PET-OMat-S (machine-learned potential) run on beta-NaFeO2-type magnesium silicon nitride, V_N^0 defect (site 1 of 2), 32-atom cell, from the pure elements finished: defect formation energy = 4.52 eV
DFT-LDA run on CaPd2As2 (I4/mmm, #139), (100) slab, 8.6 Å film (remark: doubtful: it includes the strain energy of another functional's geometry) finished: E_surf = 1.09 J m-2